Computed values

Calculations on rhodium vanadate (Cmcm) with r²SCAN yield a net moment of 0.00 μB/atom.

Calculations on KNbO2 (P63/mmc) with r²SCAN yield a net moment of 0.00 μB/atom.

With r²SCAN, we obtain for NiS4Zr2 (Pm) a net moment of 0.00 μB/atom.

With r²SCAN, we obtain for BiF6PbRb (Cmcm) a net moment of 0.00 μB/atom.